With r2SCAN+rVV10//rev-vdW-DF2, we obtain for the reaction Mo((CH3)3CN)(N(CH3)2)* → Mo((CH3)3CN)* + N(CH3)2* on Si-terminated Mo3Si(110) (remark: the same calculation in rev-vdW-DF2 missed its lab check) an activation barrier relative to the adsorbed reactant of 0.99 eV.

Calculations on a free-standing 1.11 nm thick (111) film of Ir (Fm-3m) (5 atomic layers, with 7.8 H atoms/nm² adsorbed in an ordered layer on the top face) with PBEsol on rescaled r2SCAN geometries (remark: not checked against measurements) yield an E_ads per H atom (vs. ½ H2, negative = exothermic, ZPE excluded) of -0.63 eV.

Calculations on pyridine adsorbed on a-SiO2 (4.1 OH/nm²) (1.45 nm² periodic slab, gas held at 10 Pa) with transition-state theory on r2SCAN+rVV10 (remark: not checked against measurements; one patch of a glass that a learned potential made; the slab has a lower form) yield a log10(equilibrium coverage) of the molecularly adsorbed species at 250 °C, as a fraction of sites and with reactions neglected of -1.9.

With ωB97M-V//ωB97X-D3(BJ), we obtain for the gas-phase dissociative ionization e⁻ + Ge(CH2tBu)Cl3 → GeCl3⁺ + CH2tBu + 2 e⁻ (remark: not checked against measurements) a thermodynamic threshold (T = 0 K) of 11.77 eV.

With r2SCAN+rVV10, we obtain for (Ca, Ta)-codoped GaN in the rocksalt structure (4.17% and 2.08% of cation sites, respectively) (zero stress, one Ga45Ca2TaN48 special quasirandom structure (SQS)) an effective coordination of N atoms of 5.8 and a mean interatomic distance from N to its bonded neighbors of 2.115 Å.

With ωB97M-V/SMD//B3LYP-D4, we obtain for the second transition state in the aqueous cleavage of the In-Sb bond of In(OH)2(H2O)-SbH2 (a cluster model of InSb) by acid hydrolysis with H3O⁺ (3 further explicit waters, etchant at 1 mol/L, hydrolysis; at this point: In-Sb breaks) a Wiberg bond index of the In–Sb bond to the leaving group of 0.21, an IAO atomic charge at the In centre of 1.61 e and an IAO charge q(Sb) of the leaving atom of 0.42 e.

Calculations on the isolated neutral V–Cu diatomic system (lowest-energy state found, with respect to the isolated atoms) with scalar-relativistic PBE0 (remark: not checked against measurements) yield a V(r = 0.5 Å) of 1130.4 eV, a V(r = 0.6 Å) of 583.9 eV, a V(r = 0.7 Å) of 325.4 eV, a V(r = 0.8 Å) of 192.9 eV, a V(r = 0.9 Å) of 118.0 eV and a V(r = 1 Å) of 72.65 eV.

With PBEsol, we obtain for Pd on Ni's site in MnP-type NiSi (Pnma) (remark: not checked against measurements) a P_min, lowest principal value of the elastic dipole tensor Pij (P > 0 for expansion) of 6.5 eV, an intermediate eigenvalue of the elastic dipole tensor (positive for lattice expansion) of 6.5 eV and a highest principal component of the elastic dipole tensor, P_max (positive for expansion of the host) of 7.5 eV.